Calculations on Sn₃MgCs₂Se₈ (P2₁2₁2₁, no. 19) with B3LYP (remark: it relaxed far from the starting structure) yield a formation enthalpy of -0.9 eV/atom.

Calculations on AgTe (Pnma) with HSE06, corrected for spin-orbit coupling yield a calculated lowest direct bandgap of 0.72 eV. In experiments on it, the band gap is 0.73 eV (orthorhombic).

Calculations on alpha-As₂Te₃ with r2SCAN yield a formation enthalpy of 0.0 eV/atom. In experiments on it, the formation enthalpy is -37.656 kJ/mol (298.15 K).

With B3LYP, we obtain for Au₂V (Cmcm, no. 63) (remark: in its own antiferromagnetic order) a net spin moment of 0.0 μB/atom.